DFT results

Calculations on a Zn atom (bonded to 3 O and 1 H; to 4 O without the defect; 1.72 Å from the defect) at interstitial H (charge -1; as H on metal; nearest metals Zn at 1.6 Å, Zn at 1.7 Å, Ga at 3.0 Å, In at 3.1 Å and Zn at 3.1 Å) in a-InGaZnO₄ (low density, 5.24 g/cc) with r2SCAN (remark: such values missed their lab check; a learned potential made the glass; usually not the lowest form at this charge; includes a lasting rearrangement of the glass) yield a ⁶⁷Zn NQCC (C_Q) of -16.8 MHz and an EFG tensor asymmetry of 0.42.
With r2SCAN with semicore states, we obtain for a Zn atom (bonded to 4 O at 1.88 to 2.08 Å) (the higher in coupling of 2 such) in amorphous In-Zn mixed oxide with a molar In-to-Zn ratio of 1:5 (no defects, quench #1) (remark: such values missed their lab check; a learned potential made the glass) a ⁶⁷Zn NQCC (C_Q) of -29.1 MHz.
With HSE06 on r2SCAN geometries, we obtain for a Zn atom (bonded to 4 O at 1.88 to 2.01 Å) in amorphous 2:1:1 indium-gallium-zinc oxide (no defects, quench #4) (remark: such values missed their lab check; a learned potential made the glass) a ⁶⁷Zn NQCC (C_Q) of -25.8 MHz.
With LAK on r2SCAN geometries, we obtain for a Zn atom (bonded to 4 O; 2.25 Å from the defect) at an O vacancy (charge +2; the missing O was bonded to 1 In and 3 Zn; nearest metals In at 2.1 Å, Zn at 2.3 Å, Zn at 2.7 Å, Zn at 3.1 Å and Zn at 3.2 Å) in amorphous In-Zn mixed oxide with a molar In-to-Zn ratio of 1:3 (remark: such values missed their lab check; a learned potential made the glass) a ⁶⁷Zn NQCC (C_Q) of 42.7 MHz.
With LAK on r2SCAN geometries, we obtain for a Zn atom (bonded to 4 O; 3.28 Å from the defect) at an O vacancy holding one H (charge -1; as H on metal; the missing O was bonded to 2 Ga and 2 Zn; nearest metals Ga at 1.3 Å, Zn at 1.8 Å, Zn at 2.0 Å, Zn at 3.1 Å and Ga at 3.6 Å) in amorphous 1:3:6 indium-gallium-zinc oxide (remark: such values missed their lab check; a learned potential made the glass; metals trap two of the electrons, and in HSE06 such forms are almost never as stable as charge +1; includes a lasting rearrangement of the glass) a ⁶⁷Zn NQCC (C_Q) of 10.2 MHz.
With HSE06 on r2SCAN geometries, we obtain for a Zn atom (bonded to 4 O; 2.59 Å from the defect) at an O vacancy (charge 0; the missing O was bonded to 2 In and 2 Zn; nearest metals Zn at 1.7 Å, In at 1.8 Å, In at 2.5 Å, Zn at 2.6 Å and Zn at 3.5 Å) in amorphous 1:1:2 indium-gallium-zinc oxide (remark: such values missed their lab check; a learned potential made the glass) a ⁶⁷Zn NQCC (C_Q) of 22.6 MHz.